DFT results

With GGA-PBE, we obtain for a (0001)-oriented SnGe surface in R$\bar{3}$m, no. 166 (hydrogen-terminated film, 21.5 Å thick) an E$_{vac}$ − E$_{F}$ of 4.62 eV.